Calculated properties

formula & symmetry & system & functional & remark & result \\
\hline
IrSnSe4 & C2/m & +1.6% biaxial strain in the (100) plane & optB86b-vdW & - & N(E) within ~0.2 eV of E$_{F}$ 0.655 states/eV per atom \\
LaRa$_{2}$AsO$_{6}$ & No. 225 & - & DFT-r2SCAN & - & lowest Γ-point phonon frequency excluding acoustic modes (imaginary reported as negative) 90.30 1/cm; average electronic part of the relative permittivity 4.273; direction-averaged n(0) 2.067; signed birefringence (n$_{ε}$ − n$_{ω}$) 0.000 \\
Pd$_{2}$LaMgLi & No. 119 & +0.8% uniaxial deformation along [100] & DFT-r2SCAN & without LO-TO splitting & highest Γ-point phonon frequency 378 1/cm \\
Zn$_{2}$SrO$_{3}$ & No. 71 & -1.5% (001) biaxial strain & vdW-DF2 & - & ΔE vs. the undeformed cell 4.476 meV per atom; average in-plane normal stress (+ tensile, − compressive) -3.026 GPa \\
Zn$_{2}$MgSTeSe & No. 5 & - & RS-DDH & - & calculated direct band gap 2.618 eV \\
NbRu2 & P63/mmc & - & DFT (LDA) & - & N(E) within ~0.2 eV of E$_{F}$ 1.011 states/eV per atom \\
delafossite CuYO$_{2}$ & No. 166 & strained +4.5% in shear between [11$\bar{2}$0] and [1$\bar{1}$00] & DFT-r2SCAN & - & avg. NN distance r$_{NN}$ 1.928 Å; distance from copper to the closest atom in its first coordination shell 1.816 Å; longest Cu bond length in the first coordination shell 1.816 Å \\
SnZn$_{2}$BaGe & No. 44 & - & DFT-HSE06 & doubtful: it includes the strain energy of another functional's geometry & E$_{form}$ -0.35 eV per atom \\
NaMg4Sb3 & P4/mmm & at 2 GPa & DFT-PBEsol & doubtful: two programs disagree under PBEsol & lowest Γ-point phonon frequency excluding acoustic modes (imaginary reported as negative) -42.61 1/cm \\
InGa3P2Bi2 & Amm2 & - & r2SCAN+D4 & - & calculated energy gap 0.00 eV \\
ordered In$_{0.4}$Ga$_{0.4}$Al$_{0.2}$As & No. 119 & - & DFT-HSE06 & - & CBM effective mass 0.06 mₑ \\
InGaAt6 & C2 & - & r2SCAN+D3(BJ) & - & E$_{form}$ -0.64 eV per atom \\
ordered SnS$_{0.2}$Se$_{0.6}$Te$_{0.2}$ & No. 160 & - & DFT-PBEsol & - & E$_{form}$ -0.42 eV per atom \\
Ru$_{3}$W & No. 25 & - & TM & - & N(E) within ~0.2 eV of E$_{F}$ 0.861 states/eV per atom; average band velocity magnitude at E$_{F}$ 4.419 10⁵ m/s \\
K2CdThTeS3 & Pm & - & PET-MAD-S 1.6+D3(BJ) (machine-learned potential) & - & G$_{H}$ 19.00 GPa; VRH Young's modulus 48.16 GPa; max. Γ phonon freq. (computed cell) 295.8 1/cm; mixing enthalpy with respect to P2/m K$_{2}$CdThTe$_{4}$ and P2/m K$_{2}$CdThS$_{4}$ -8.341 meV per atom; Poisson's ratio ν$_{H}$ in the Hill approximation 0.268; polycrystalline P-wave velocity 3.575 km/s \\
Zr$_{3}$S$_{2}$Se$_{4}$ & No. 146 & at 1 GPa & SevenNet-l3i5+D3(BJ) (machine-learned potential) & - & lowest Γ-point phonon frequency excluding acoustic modes (imaginary reported as negative) 69.25 1/cm \\